First-principles data

amorphous gallium zinc oxide with an atomic Ga:Zn ratio of 2:1, O atom (bonded to 3 Ga and 1 Zn; 2.95 Å from the defect) at interstitial H (charge -1; as H on metal; nearest metals Ga at 1.5 Å, Zn at 2.4 Å, Ga at 2.5 Å, Ga at 2.9 Å and Ga at 3.3 Å)
functional: DFT (r2SCAN)
remark: such values missed their lab check; a learned potential made the glass; usually not the lowest form at this charge
quadrupole coupling C_Q of ¹⁷O: -2.76 MHz
field-gradient asymmetry η: 0.63

HfZrO4 (Pc), C on O's site next to Y on Hf's site, polar orthorhombic phase, Hf and Zr in alternate (001) planes, charge -1, at a 4-fold site of O, C1 symmetry, atom: the defect's C, with 1 O, 2 Zr, 1 Hf and 1 Y as neighbours
functional: DFT (r2SCAN)
on-site force constant (stiffest axis, with all other atoms held): 28.4 eV/Å²
on-site force constant (middle axis, with all other atoms held): 15.2 eV/Å²
on-site force constant (softest axis, with all other atoms held): 12.3 eV/Å²

Fd-3m diamond doped to a level of 2.8×10²¹/cm³ by replacing 1.56% of its C with Ga, periodic dopants in the neutral charge state, lattice vectors of the r2SCAN-relaxed undoped host, spin-orbit effects omitted
functional: HSE06 on r²SCAN geometries
remark: not checked against measurements; unreliable, as the coarse k-mesh may polarize the carriers falsely; its carriers are neither clearly free nor bound
magnetic moment per dopant: 0.78 μB
magnetic moment on Ga: 0.12 μB
magnetic moment on Ga's neighbors: 0.24 μB

(101) face of α-cristobalite SiO2 carrying 4.9 NH2 per nm², etch step (*O)3Si(NH2) + HF(g) + H2O(g) → (*O)3SiF + H2O(g) + NH3(g) (HF replacing NH2, with H2O as the proton's relay), periodic slab with a lateral area of 1.63 nm²
functional: transition-state theory on HSE06-D3(BJ)//r²SCAN+rVV10 with a CCSD(T) cluster correction
remark: r2SCAN+rVV10 missed its lab check on barriers; the surface is metastable, as it has a lower form
log10 of the rate constant of crossing the barrier in s⁻¹ (from the adsorbed state, 25 °C): -3.5
log10 of the rate constant of crossing the barrier in s⁻¹ (from the adsorbed state, 250 °C): 3.1
log10 of the rate constant of crossing the barrier in s⁻¹ (from the adsorbed state, 600 °C): 6.5

hafnon (hafnium orthosilicate), H_i–Y_Hf, energetically preferred configuration in each charge state
functional: DD-r²SCAN
remark: the pair may not be bound; not checked against measurements
lowest principal value of the elastic dipole (positive if it expands the crystal) (charge -2, Fermi level at the valence band top): 12.1 eV
middle principal value of the elastic dipole (positive if it expands the crystal) (charge -2, Fermi level at the valence band top): 19.3 eV
highest principal value of the elastic dipole (positive if it expands the crystal) (charge -2, Fermi level at the valence band top): 27.1 eV

β-Si3N4(0001) surface with 6.0 NH2/nm² and 6.0 NH/nm², reaction N-H* + N-Ti(NMe2)3* → (N)2Ti(NMe2)2* + HNMe2 (later ligand exchange; following N-H* + Ti(NMe2)4 → N-Ti(NMe2)3* + HNMe2; the grafted Ti is bonded to one NH of the surface), periodic cell with a 1.50 nm² cross section
functional: rev-vdW-DF2//r²SCAN+rVV10
remark: r2SCAN+rVV10 missed its lab check on barriers; may be largely strain
activation barrier: 1.11 eV
reverse barrier (from the adsorbed products): 0.91 eV

conversion of [Ta(HPO4)(OH)4(H2O)]⁻ by H3PO4 into [Ta(HPO4)(H2PO4)(OH)3]⁻ plus 2 H2O in aqueous solution, ligand, in any protonation state: phosphate
functional: LC-ωPBE-D3(BJ)/SMD//B3LYP-D4 with no outer waters
remark: not checked against measurements, and ωB97M-V/SMD's mean absolute error on binding constants is 9.3 log units
log10 of the equilibrium constant at 25 °C: 9.5

Si-Si scission by F⁻(aq) (Si model cluster: Si(OH)3-SiH2SiH3), microsolvated by 3 extra waters, 1 mol/L etchant, associative route
functional: r²SCAN-D4/SMD//B3LYP-D4
remark: this method missed its lab check; the change with temperature is unreliable
log10 of the Eyring rate per bond in s⁻¹ (80 °C, 1 mol/L of etchant): 5.7

amorphous In-Ga-Zn-O (In:Ga:Zn = 1:3:2), Ga atom (bonded to 4 O; 3.77 Å from the defect) at an O vacancy (charge 0; the missing O was bonded to 1 Ga and 3 Zn; nearest metals Zn at 1.2 Å, Ga at 1.4 Å, Zn at 3.0 Å, Zn at 3.2 Å and Ga at 3.2 Å)
functional: HSE06 on r²SCAN geometries
remark: such values missed their lab check; a learned potential made the glass; includes a lasting rearrangement of the glass
quadrupole coupling C_Q of ⁷¹Ga: -17.9 MHz

reaction N2H4* → 2 NH2* on Mo(110) precovered with 2.3 (EtCp) per nm², simulation cell of 1.75 nm² in the surface plane
functional: harmonic transition-state theory on r²SCAN+rVV10//rev-vdW-DF2
remark: the same calculation in rev-vdW-DF2 missed its lab check on clean surfaces' barriers; any barrier to entering the layer is left out
log10 of the reaction probability per collision from the gas (300 °C, if the layer doesn't block it): 0.0

amorphous In-Ga-Zn-O (In:Ga:Zn = 4:1:1), In atom (neighbours O at 2.11, 2.21, 2.22 and 2.23 Å; H at 1.80 Å; nearest metal In at 3.29 Å; 1.8 Å from the defect) at interstitial H (charge -1; as H on metal; nearest metals In at 1.8 Å, In at 3.1 Å, In at 3.4 Å, In at 3.5 Å and In at 3.5 Å)
functional: LAK ΔSCF on r²SCAN geometries
remark: not checked against measurements; a learned potential made the glass; usually not the lowest form at this charge; without the cell's charged background, about 0.2 eV higher per unit of positive charge
core-level In 3d binding-energy shift (relative to its element's mean in the defect-free film): -0.29 eV

MgCl2 on PtSe2 in antiparallel AbC CbA stacking, site order bottom to top, uppercase = anion, coherently strained layers
functional: r²SCAN+rVV10
remark: not checked against measurements
energy relative to AbC AcB stacking: 53.02 meV per unit cell
interlayer spacing between the facing atomic planes: 3.817 Å
electrostatic potential step (vacuum above minus below): 78.1 mV

zinc-blende gallium(III) phosphide, Ru_Ga center, defects of charge +1, ignoring scattering from mobile carriers
functional: HSE06 (partly with r²SCAN force constants) + T-matrix and Boltzmann transport
remark: the same calculation in r2SCAN missed its lab check on dopants that give free carriers; the defect's scattering is probably a little low; from a small supercell, whose images affect the defect strongly
lattice thermal conductivity at 300 K (1e17 defects/cm³): 114 W/(m K)
lattice thermal conductivity at 300 K (1e18 defects/cm³): 113 W/(m K)
lattice thermal conductivity at 300 K (1e19 defects/cm³): 109 W/(m K)
lattice thermal conductivity at 300 K (1e20 defects/cm³): 84.5 W/(m K)
lattice thermal conductivity at 300 K (1e21 defects/cm³): 40.3 W/(m K)

amorphous InGaZnO4 (cooled at 270 K/ps), H atom (of a hydroxyl; nearest O at 0.974 and 2.05 Å; its O has In at 2.15 Å (which has 5 O), Zn at 2.30 Å (5 O), In at 2.42 Å (5 O)) at interstitial H (charge +1; as a hydroxyl; nearest metals Zn at 2.6 Å, In at 2.6 Å, In at 2.7 Å, Zn at 2.9 Å and Ga at 3.2 Å)
functional: HSE06 on r²SCAN geometries
remark: such values missed their lab check, which had only other elements; a learned potential made the glass; includes a lasting rearrangement of the glass
quadrupole coupling C_Q of ²H: 0.275 MHz
field-gradient asymmetry η: 0.06

Ta(NtBu)(NEt2)3 adsorbed on bare Pd(111), intact molecule, surface coverage 0.61 nm^-2
functional: r²SCAN+rVV10
shortest bond from adsorbate Ta to surface Pd: 2.76 Å
shortest bond from adsorbate N to surface Pd: 2.11 Å
largest change in Ta-N bond length on adsorption: 0.335 Å
largest change in C-N bond length on adsorption: 0.029 Å
largest change in C-H bond length on adsorption: 0.021 Å

GaN(0001), with three Cl for every four top Ga atoms, ligand transfer Cl* + Hacac → acac* + HCl, which hands acac to a top Ga atom (originally bonded to 3 N and 2 Cl), 1.05 nm² cell
functional: HSE06-D3(BJ)//r²SCAN+rVV10
remark: not checked against measurements; other bonds change too; the polar slab has an unscreened field
reaction energy (from the separated reactants to the separated products): -0.01 eV
reaction energy (from the separated reactants to the adsorbed products, before desorption): 0.16 eV

Ge(111) with a single hydrogen atom chemisorbed on each first-layer germanium atom, etch step (*Ge)GeHF2 + H2O(g) → *GeH + GeHF2(OH)(g) (H2O breaking the last Ge-Ge back bond), periodic slab with a lateral area of 1.25 nm²
functional: HSE06-D3(BJ)//r²SCAN+rVV10 with a ωB97M-V cluster correction
remark: r2SCAN+rVV10 missed its lab check on barriers
activation barrier (from the adsorbed state): 2.03 eV
transition-state energy (relative to the separated reactants): 1.74 eV
reverse barrier (from the adsorbed products): 1.68 eV
overall barrier (largest rise from any state to a later one, desorption included): 2.03 eV

the aqueous cleavage of the Si-O bond of Si(OH)2-O in the ring Si(OH)2O(SiH2O)3 (a cluster model of SiO2) by H2F3⁻, 3 further explicit waters, etchant at 1 mol/L, associative path
functional: PBE0-D3(BJ)/SMD//B3LYP-D4
remark: this method missed its lab check
Gibbs energy barrier at 25 °C (largest rise from the reactants or any minimum reached first): 47.2 kJ/mol
log10 of the Eyring rate per bond in s⁻¹ (25 °C, 1 mol/L of etchant): 4.5

Al3 Ni2 (P-3m1), randomly placed F atoms on Ni sites, 15% of Ni sites, equivalent to 6.0 per 100 total lattice sites
functional: DFT (PBEsol)
remark: many defects may have changed form on relaxing
density of states at the Fermi level: 0.26 states/(eV atom)

the reaction Ru(C2H5)Cp(CO)2* → RuCp(CO)2* + C2H5* on Ru(10-15) precovered with 11.8 H per nm², 1.69 nm² cell
functional: harmonic transition-state theory on rev-vdW-DF2
remark: this method missed its lab check on clean surfaces' barriers; may be too fast, as any rise to the separated fragments isn't counted
log10 of the forward rate constant in s⁻¹ (200 °C): 8.0
log10 of the forward rate constant in s⁻¹ (300 °C): 8.7
log10 of the forward rate constant in s⁻¹ (400 °C): 9.3
log10 of the reaction probability per collision from the gas (300 °C, if the layer doesn't block it): 0.0

the reaction CF2* → CF* + F* on Rh(100)
functional: r²SCAN+rVV10//rev-vdW-DF2
remark: not checked against measurements
reaction energy (each species adsorbed separately): -1.04 eV

formation of Ni(PF3)3* and PF3* from Ni(PF3)4* on the Ni/Si-terminated (111) facet of NiSi already carrying 2.6 Si adatoms per nm², simulation cell of 1.54 nm² in the surface plane
functional: rev-vdW-DF2
Ni-P distance in the transition state (breaking bond): 2.78 Å
magnitude of the transition state's imaginary frequency (rigid slab): 93 cm-1
net Bader charge on the adsorbate in the transition state: -0.15 e
zero-point correction to the forward barrier: -0.05 eV

one additional C atom incorporated in an amorphous Ru72B28 matrix, in one cell, at the highest saddle of the easiest endless path, with nearby atoms Ru 1.92, Ru 1.96, Ru 2.01, Ru 2.03, Ru 2.05 Å away, without zero-point energy
functional: PBEsol on rescaled r²SCAN geometries
remark: not checked against measurements; a site's energy may be too low, if the glass itself settled; a most stable site has a host atom moved to another place, and a lower one may have been missed; for H in metallic glasses such barriers are mostly above the measured ones; a learned potential made the glass
activation energy of diffusion: 2.04 eV

Al(hfac)(CH3)2 adsorbed on Al/Cu-terminated θ-CuAl2(101), hfac: hexafluoroacetylacetonate
functional: detailed balance with unit sticking on optB88-vdW//rev-vdW-DF2
remark: the same calculation in rev-vdW-DF2 missed its lab check on binding energies; some starts fell apart, so it may be short-lived
log10 of the desorption rate constant in s⁻¹ (200 °C): -0.6
log10 of the desorption rate constant in s⁻¹ (300 °C): 3.0
log10 of the desorption rate constant in s⁻¹ (400 °C): 5.5

α-quartz germania (P3121), S_O center, charge +1, spin 1/2, about C1 symmetry, nucleus: O with 2 Ge at 1.72 to 1.77 Å, 3.09 Å from the atom with the most spin
functional: hybrid DFT (HSE06)
remark: a lower, rearranged state exists
isotropic ¹⁷O hyperfine coupling a: 0.67 MHz
axial ¹⁷O hyperfine coupling b (A∥ = a + 2b): -2.58 MHz
quadrupole coupling eQVzz/h of ¹⁷O: -7.96 MHz
field-gradient asymmetry η: 0.51
net spin on the atom (in its Voronoi cell): 0.013 electrons
net p spin on the atom (in its PAW sphere): 0.011 electrons

an O vacancy near the interface of amorphous HfO2 on monolayer WS2, 4.3 Å into the amorphous HfO2 from interface 2, at a site bonded to 4 Hf
functional: TASK
remark: one site in one model; one charge is only metastable; the same calculation in HSE06 missed its lab check
transition level above valence band of monolayer WS2 (+1/0): 2.65 eV

SiC (silicon carbide) (P63mc), Ti on Si's site at the threading edge (a-type) dislocation, 4H crystal, dislocation running along [0001], b = 1/3⟨11-20⟩, plane of glide (1-100), energetically preferred core of those found, line coverage of one defect per 10.1 Å
functional: DFT (r2SCAN)
distance from Ti to its nearest atom (in the bulk, charge 0): 2.00 Å
Löwdin charge of Ti (in the bulk, charge 0): 1.18 e
relaxation volume (in the bulk, charge 0): 5.3 Å³

CH3N(CH3)CH2CHNCH* → N(CH3)2* + CH2CHNCH* on Al-terminated NiAl(100)
functional: rev-vdW-DF2
remark: not checked against measurements
reaction energy (each species adsorbed separately): -0.60 eV

HfSi2 (hafnium disilicide) (Cmcm), free-standing 1.18 nm thick (110) film, 20 atomic layers, symmetric Si termination, as-cut d12 = 0.38 Å to the subsurface Si layer, T = 300 K, I ∥ [001]
functional: PBEsol on rescaled r²SCAN geometries
remark: not checked against measurements
ballistic conductance per width: 4.52 G₀/nm
ballistic conductance per cross-sectional area: 0.298 ×10¹⁵ S/m²
ratio to the bulk's ballistic conductance per area: 0.706
ratio to the bulk's conductivity (at the same constant relaxation time): 0.380

Ta (tantalum metal) (Im-3m), Ar on Ta's site at the 1/2⟨111⟩ 71° mixed dislocation, 1/2⟨111⟩(110) slip system, dislocation line along ⟨111⟩, one defect every 8.5 Å along the dislocation
functional: DFT (PBEsol)
distance from Ar to its nearest atom (in the bulk): 2.61 Å
Löwdin charge of Ar (in the bulk): 0.53 e

NbB2 (niobium diboride) (P6/mmm), Ir_Nb center
functional: DFT (r2SCAN)
Bader charge of Ir: -0.35 e
magnetic moment of Ir: 0 μB
relaxation volume: 2.3 Å³
shortest Ir-B distance: 2.12 Å
shortest Ir-Nb distance: 2.72 Å

Cu (copper) (Fm-3m), cleavage through a sheet of Bi on Cu sites in the (111) plane, Bi areal density 18.09 nm⁻², i.e. 1 per 2D primitive cell, uncharged cell, interlayer spacing 2.06 Å at the cut
functional: PBEsol on rescaled r²SCAN geometries
remark: the same calculation in r2SCAN missed its lab check; the guests by themselves already part the crystal
change in the relaxed work of separation per Bi atom (its segregation energy from the crystal to the new surface, negative if it embrittles): -0.72 eV
relative change in the relaxed work of separation (from the pure crystal's): -63.8 %